crystal & symmetry & case & method & remark & result \\
\hline
step CHNH* → CH* + NH* on the (001) surface of η2-CuAl (b < c < a) with Al/Cu termination & - & - & RPBE//rev-vdW-DF2 & not checked against measurements & reaction energy (each species adsorbed separately) 0.22 eV \\
Sb_3 on ML 1T-PtSe$_{2}$ & - & unreacted with the surface & r2SCAN+rVV10 & this method missed its lab check & energy of the heaped or upright form less the flat-lying form 0.81 eV \\
t-ZrO$_{2}$ & - & Zr-site Be & DD-RSH-CAM & - & highest stable charge 4 e; lowest stable charge -2 e \\
gas-phase abstraction Ru(cod)(CO)3 + H → Ru(cyclo[CH2CH2CHCHCH2CHCHCH])(CO)3 + H2 & - & cod: 1,5-cyclooctadiene & PW6B95-D3(BJ)//ωB97X-D3(BJ) & the same calculation in ωB97M-V missed its lab check on transition metals' reaction enthalpies & reaction enthalpy at 298 K -88.3 kJ/mol \\
acac adsorbed on Al-terminated NiAl(100) & - & acac: acetylacetonate & RPBE//rev-vdW-DF2 & the same calculation in rev-vdW-DF2 missed its lab check & formation energy (against CH4(g), H2O(g) and H2(g)) 4.12 eV \\
bare RuO2(110) & - & ordered monolayer of the thiol C18H38S (R-SH → RS* + H*, R = octadecyl, H* on a surface anion) & BEEF-vdW on rev-vdW-DF2 geometries & this kind of calculation missed its lab check; r2SCAN+rVV10's magnetism here may be an artefact; at one density or more, without spin, though the layer may be magnetic & packing density with the lowest energy per molecule (out of 2.55, 3.4 and 5.1) 2.55 molecules/nm² \\
the reaction HCOOH* → COOH* + H* on Ru(10-15) precovered with 1.2 chd per nm² & - & 1.69 nm² cell, chd: 1,3-cyclohexadiene & RPBE//rev-vdW-DF2 & the clean surface was searched harder than the layer; the saddle is mainly another motion than the bond's breaking; the clean surface's cell may differ in width; the clean surface's value is doubtful & energy of the transition state less that on the clean surface, both relative to the gas 0.13 eV \\
InGaZnO4 (R3m) with Sb on 11.1% of the Zn sites (1.4×10²¹ cm⁻³) & - & crystal with Ga and Zn in separate layers, periodic array of neutral dopants, at the undoped r2SCAN lattice, site symmetry m, no spin-orbit coupling & TASK on r2SCAN geometries & not checked against measurements; another form is close in energy, and other methods may prefer it & shift on doping of the lowest level into which the conduction band edge splits -1.647 eV; spectral weight of the lowest level into which the conduction band edge splits 28 %; shift on doping of the second-lowest level into which the conduction band edge splits 0.349 eV; spectral weight of the second-lowest level into which the conduction band edge splits 70 % \\
CoSi2 & Fm-3m & randomly placed Al atoms on Si sites, 12.1 per 100 lattice sites, or 18% of the Si sites, atoms at rest, averaged over directions & r2SCAN + Kubo-Greenwood on PBEsol geometries & - & residual resistivity 14.5 μΩ cm; residual resistivity per defect concentration 1.2 μΩ cm per % of sites \\
oxidative addition reaction [Cu(acac)] + SiH$_{2}$Cl$_{2}$ → [CuH(SiHCl$_{2}$)(acac)] in the gas phase & - & acac: acetylacetonate & transition-state theory with Eckart tunneling on ωB97M-V//ωB97X-D3(BJ) & this method missed its lab check on rates; a lower saddle may exist; needs a change of spin, so may be far slower; may be far slower at low pressure; a path in another spin may be far faster & log10 of the reaction probability per collision (100 °C, triplet path, high-pressure limit) -36.9; log10 of the reaction probability per collision (200 °C, triplet path, high-pressure limit) -30.3; log10 of the reaction probability per collision (300 °C, triplet path, high-pressure limit) -25.9; log10 of the reaction probability per collision (400 °C, triplet path, high-pressure limit) -22.9 \\
hydroxylated hexagonal La2O3(0001), with 10.0 OH per nm² & - & O atom (in C2H3O2; bonded to C, and to 2 La of the surface; accepting an H bond from O) of the adsorbed product of the step OH* + AcOH → OAc* + H2O, coverage 0.83 per nm² & r2SCAN on r2SCAN+rVV10 geometries & one of several forms of this termination; the surface is metastable, as it has a lower form; the product may have lower forms & Bader charge of O (ground state) -1.31 e \\
layered Ruddlesden-Popper perovskite Ca$_{4}$Zr$_{3}$O$_{10}$ & - & (001) film at +2% biaxial strain, space group Pc & r2SCAN+rVV10 & not checked against measurements; the Ruddlesden-Popper cell can't hold tilts that may lower it & strain energy relative to the stress-free cell 204.4 meV per formula unit; mean in-plane stress (positive if tensile) 4.6 GPa \\
aqueous conversion of [VCl2(OH)2(H2O)2]⁻ (octahedral, triplet) to [VCl2(OH)2(H2O)]⁻ (trigonal bipyramidal, triplet) & - & balanced by liquid water & PBE0-D3(BJ)/SMD//B3LYP-D4 with no outer waters & not checked against measurements & standard Gibbs energy change at 25 °C -12.9 kJ/mol \\
amorphous 5:1:6 indium-gallium-zinc oxide & - & Zn atom (bonded to 4 O; 3.60 Å from the defect) at interstitial H (charge +1; as a hydroxyl; nearest metals Ga at 2.6 Å, In at 2.7 Å, In at 2.8 Å, In at 2.9 Å and Zn at 3.3 Å) & LAK on r2SCAN geometries & such values missed their lab check; a learned potential made the glass & quadrupole coupling C_Q of ⁶⁷Zn -24.9 MHz \\
the aqueous equilibrium [Mo(H2O)6]³⁺ + H3SiO4⁻ ⇌ [Mo(H3SiO4)(H2O)5]²⁺ + H2O & - & ligand, in any protonation state: silicate & ωB97M-V/SMD//B3LYP-D4 with 12 explicit outer waters & this method missed its lab check; the method's mean absolute error on like measurements is 2.5 log units & log10 of the binding constant at 25 °C 6.3; standard Gibbs energy of reaction at 25 °C -36.0 kJ/mol \\
zinc-blende CdTe & F-43m & Ge on Cd's site, net spin 0 μB at charge +2 and 1 μB at charge +1 & r2SCAN + one-dimensional multiphonon theory with HSE06 coupling & other routes probably dominate; depends on where the coupling is taken; such values missed their lab check badly, and real capture can be far faster & direct multiphonon capture cross-section at 300 K (hole capture at charge +1) 9.8e-20 cm² \\
LaAlO$_{3}$ in the amorphous state & - & one Ne atom, at one cell's lowest site, centred 2.56 Å from the nearest atom of the undisturbed glass, closest contact Ne to O 2.64 Å, at rest & r2SCAN+rVV10 & a learned potential made the glass & harmonic wavenumber of the guest with the glass held still (highest mode) 250 cm-1; harmonic wavenumber of the guest with the glass held still (2nd highest mode) 200 cm-1; harmonic wavenumber of the guest with the glass held still (3rd highest mode) 90 cm-1 \\
α-Al$_{2}$O$_{3}$ & R-3c & Al-site Pt, net spin 2 μB at charge -1 and 1 μB at charge -2 & r²SCAN & one charge is never the lowest (negative U); such barriers missed their lab check, and real ones can be far lower & classical capture barrier from the configuration-coordinate curves (electron capture at charge -1) 0.00 eV; Marcus capture barrier (electron capture at charge -1) 0.01 eV; Marcus capture barrier (hole capture at charge -2) 1.27 eV \\
zinc-blende ZnSe & F-43m & Cl on Se's site next to In on Zn's site, charge 0, atom: Cl with 3 Zn at 2.37 to 3.02 Å and 1 In at 2.94 Å, part of the defect & r²SCAN & - & Bader charge of Cl (ground state) -0.70 e \\
ScAl & Pm-3m & Mn on Al's site & optB86b-vdW on r2SCAN geometries & not checked against measurements & solution energy (against bulk Mn and bulk Al) 0.72 eV \\
reaction CCC* → C2* + C* on Al-terminated D023-ZrAl3(110) & - & - & rev-vdW-DF2 & not checked against measurements & reaction energy (each species adsorbed separately) 1.42 eV \\
a-InZnO (In:Zn = 1:5) & - & O atom (bonded to 4 Zn at 1.94 to 2.03 Å) (the higher in coupling of 2 such), defect-free, quenched sample 5 & HSE06 on r2SCAN geometries & such values missed their lab check; a learned potential made the glass & quadrupole coupling C_Q of ¹⁷O -0.99 MHz \\
amorphous In-Ga-Zn oxide (In:Ga:Zn = 1:1:2) & - & O atom (bonded to 2 Ga and 1 Zn; 2.82 Å from the defect) at an O vacancy holding one H (charge +1; as H on metal; the missing O was bonded to 2 Ga and 1 Zn; nearest metals Ga at 1.8 Å, Zn at 2.2 Å, Ga at 2.9 Å, Zn at 3.1 Å and Zn at 3.2 Å) & r²SCAN & not checked against measurements; a learned potential made the glass; includes a lasting rearrangement of the glass; without the cell's charged background, about 0.2 eV higher per unit of positive charge; with the core hole its sign may differ & initial-state O 1s binding-energy shift (relative to its element's mean in the defect-free film) 0.44 eV; initial-state O 1s binding-energy shift (relative to the same atom without the defect) -0.13 eV \\
amorphous 1:2:1 indium-gallium-zinc oxide & - & O atom (of a hydroxyl; neighbours Ga at 1.87 Å (which has 4 O), Zn at 2.02 Å (4 O); H at 0.970 Å; 0.97 Å from the defect) at interstitial H (charge +1; as a hydroxyl; nearest metals Ga at 2.5 Å, Zn at 2.5 Å, Zn at 2.6 Å, In at 2.8 Å and Ga at 3.0 Å) & r2SCAN with half a core hole & such values missed their lab check; a learned potential made the glass & shift of the onset of the O K-edge absorption (relative to the same atom without the defect) 2.68 eV; shift of the centroid of the O K-edge absorption (relative to the same atom without the defect) 1.34 eV \\
Mo(PF$_{3}$)$_{6}$(ads) on Mo$_{5}$Si$_{3}$(110) with Si termination & - & - & detailed balance with unit sticking on r2SCAN+rVV10//rev-vdW-DF2 & the same calculation in rev-vdW-DF2 missed its lab check on binding energies & log10 of the desorption rate constant in s⁻¹ (200 °C) 12.0; log10 of the desorption rate constant in s⁻¹ (300 °C) 12.9; log10 of the desorption rate constant in s⁻¹ (400 °C) 13.5 \\
IrO$_{2}$ & P4$_{2}$/mnm & Ta diffusion by exchange with a vacancy, on Ir's site, paired with a vacancy of Ir & r²SCAN & - & Bader charge of Ta (at the transition state) 2.98 e; magnetic moment of Ta (at the transition state) 0.02 μB; relaxation volume (at the transition state) 7.5 Å³; shortest Ta-O distance (at the transition state) 1.83 Å \\
gas-phase EI fragmentation Cr(C$_{6}$H$_{6}$) + e⁻ → [C$_{6}$H$_{6}$]⁺ + Cr + 2e⁻ & - & - & B2GP-PLYP-D3(BJ)//ωB97X-D3(BJ) & not checked against measurements & thermochemical threshold energy at 0 K 9.40 eV \\
Ti(CH$_{3}$)Cl$_{3}$ + SiH$_{2}$I$_{2}$ → Ti(CH$_{3}$)Cl$_{2}$I + SiH$_{2}$ClI ligand-exchange transition state in the gas phase & - & singlet path & ωB97X-D3(BJ) & - & Ti-Cl distance (breaking bond) 2.50 Å; Ti-Cl Mayer bond order (breaking bond) 0.55; Si-I distance (breaking bond) 2.71 Å; Si-I Mayer bond order (breaking bond) 0.64; Ti-I distance (forming bond) 2.70 Å; Ti-I Mayer bond order (forming bond) 0.78 \\
SiHCl3 adsorbed on Si-terminated NbSi2(10-12) precovered with 16.3 F per nm² & - & 1.53 nm² cell & RPBE//rev-vdW-DF2 & the same calculation in rev-vdW-DF2 missed its lab check on clean surfaces; the surface itself rearranges; the layer has a lower arrangement that the search missed; may include a further rebuilding of the surface & adsorption energy (negative if bound) 0.16 eV \\
TiSi & Pnma & Pt diffusion by exchange with a vacancy, on Si's site, paired with a vacancy of Si, axes b < c < a & RPBE on r2SCAN geometries & not checked against measurements; an upper bound; activation energies built on it missed their lab check & migration barrier (along [010]) 2.93 eV; upper bound on the migration barrier (in all three dimensions) 2.94 eV; top of the highest hop in which the guest moves (above the lowest guest-vacancy pair) 0.65 eV \\
HfO$_{2}$ (polar orthorhombic, No. 29) doped with Ba and W on 6.25% and 6.25% of the cation sites respectively & - & stress-free, one quasi-random Hf28Ba2W2O64 cell, uniform polarization reversal with oxygen crossing the cation planes, through Pbcm & HSE06 on r2SCAN+rVV10 geometries & not checked against measurements & switching barrier 149.4 meV per formula unit \\
single Fe adatom at a square-microfacet (A-type) step on the Pt(111) surface & - & - & PBEsol & - & distance to the nearest Pt atom (at the step's foot) 2.44 Å; Bader charge (at the step's foot) 0.77 e; magnitude of its Hirshfeld spin moment (at the step's foot) 3.44 μB \\